DFT results

rev-vdW-DF2 run on AlN(10-10), with one NH2 on each top Al and one H on each top N, band of the wag of NH2 bonded to Al (mixed with the rock of NH2 bonded to Al; the higher in wavenumber of 2 such; 3 modes per cell) at the reacting site after the step N-H* + MoO2Cl2 → N-MoO2Cl* + HCl, 0.9 nm² cell (remark: the product may have lower forms) finished: harmonic wavenumber (intensity-weighted mean) = 678 cm-1
PBEsol run on a-InGaZnO4 with 6.9 surface OH sites per nm², band of the Ga-O stretch of OH bonded to Ga and Mo (one mode per cell) at the reacting site after the step O-H* + MoO2Cl2 → O-MoO2Cl* + HCl, 1.2 nm² cell (remark: such values missed their lab check in r2SCAN+rVV10; one small patch, and a learned potential made the glass; the product may have lower forms) finished: harmonic wavenumber = 564 cm-1
PBEsol run on H-capped (001) face of silicon with 2×1 periodicity, band of the rock of SiH2 bonded to two Si (one mode per cell) at the reacting site before the step H* + H* → H2(g) (with both atoms from the first of two neighbouring top atoms that aren't dimerised (SiH-H and SiH-H); each site atom also has an outer H), 2.4 nm² cell (remark: less sure, as it couples to atoms that were held) finished: harmonic wavenumber = 356 cm-1
rev-vdW-DF2 run on (0001)-oriented β-Si3N4 with 6.0 NH2 and 6.0 NH surface species per nm², band of the bend of NH bonded to two Si (the higher in wavenumber of 2 such; 2 modes per cell) at the reacting site after the step N-H* + N-Hf(NH2)3* → (N)2Hf(NH2)2* + NH3 (earlier: HfCl4 binds at N-H and loses Cl as HCl, then NH3 replaces the grafted group's Cl with NH2, releasing HCl (three times)), 1.5 nm² cell (remark: such values missed their lab check in r2SCAN+rVV10; the product may have lower forms) finished: harmonic wavenumber (intensity-weighted mean) = 1152 cm-1
PBEsol run on α-cristobalite SiO2(101) with a single-silanol density of 4.9 nm⁻², band of the rock of CH2 bonded to two C (the highest in wavenumber of 5 such; one mode per cell) at the reacting site after the step O-H* + Ir(EtCp)(cod) → O-Ir(cod)* + EtCpH (cod = 1,5-cyclooctadiene), 1.6 nm² cell (remark: such values missed their lab check in r2SCAN+rVV10; another conformer than in r2SCAN+rVV10; the product may have lower forms) finished: harmonic wavenumber = 1048 cm-1
HSE06 at r²SCAN's lattice run on α-GaN, P_N-P_N complex, charge +2, Cs symmetry, local vibrational mode: the highest of 4, mainly a stretch of Ga-P, in a phonon gap (remark: its lab check passed, but had no case like this) finished: harmonic wavenumber = 484 cm-1
HSE06 at r²SCAN's lattice run on zinc-blende Si0.5Ge0.5, B_Ge-Sb_Si complex, an ordered alloy, charge 0, C3v symmetry, local vibrational mode: the highest of 3, 2-fold degenerate finished: harmonic wavenumber (64-site cell, one k-point) = 647 cm-1
PBEsol at r²SCAN's lattice run on C (Fd-3m), Sn on C's site next to interstitial H, charge +1, nearly C3v symmetry, local vibrational mode: the highest of 2, mainly a stretch of C-H finished: harmonic wavenumber = 3047 cm-1
PBEsol run on (2×1)-reconstructed Ge(100) surface with each dimer atom capped by a single H, band of the skeletal bend at N bonded to two C and Ge (mixed with the skeletal bend at Ge bonded to three Ge and N; the higher in wavenumber of 2 such; one mode per cell) at the reacting site after the step Ge-H* + Hf(NEtMe)4 → Ge-NEtMe* + HfH(NEtMe)3, 1.3 nm² cell (remark: the product may have lower forms) finished: harmonic wavenumber = 349 cm-1
PBEsol run on clean Mo(110) surface, band of the bend of CH bonded to two C and two Mo (mixed with the bend of CH bonded to two C and Mo; the 2nd highest in wavenumber of 5 such; 2 modes per cell) at the reacting site after the step C5H5* → C5H4* + H* (earlier: Cp is adsorbed alone), 1.1 nm² cell (remark: such values missed their lab check in r2SCAN+rVV10; the product may have lower forms) finished: harmonic wavenumber (intensity-weighted mean) = 1032 cm-1
r2SCAN run on 4H-SiC, B_Si-C_Si complex, 4H polytype, charge 0, C1 symmetry, local vibrational mode: the 3rd highest of 5 found about its light atoms, mostly of atoms other than the defect's C and B, in a phonon gap (remark: its lab check passed, but had no case like this; further local modes may be missing) finished: harmonic wavenumber = 698 cm-1, harmonic wavenumber (¹⁰B in place of ¹¹B at the defect's B) = 699 cm-1, harmonic wavenumber (¹³C in place of ¹²C at a C 1.64 Å from the defect's B) = 686 cm-1
rev-vdW-DF2 run on HfO2(-111) (monoclinic, hydroxylated, terminal OH 2.3/nm², bridging OH 2.3/nm²), band of the Hf-O stretch of OH bonded to two Hf (mixed with the Hf-F stretch of F bonded to Hf and W; the higher in wavenumber of 2 such; one mode per cell) at the reacting site after the step O-H* + WF6 → O-WF5* + HF, 1.3 nm² cell (remark: such values missed their lab check in r2SCAN+rVV10; other bonds also changed, which the equation doesn't show; the product may have lower forms; less sure, as it couples to atoms that were held) finished: harmonic wavenumber = 496 cm-1